Computed values

According to HLE17, a 2D slab of Nb2Te6Zr (C2/m, No. 12) (2 layers) (remark: doubtful: the cells may differ in a second way, such as a distortion that only some of them made, so their differences needn't come from the stated change) has a D(E) averaged from about 0.2 eV below to about 0.2 eV above EF of 0.726 states/eV per atom.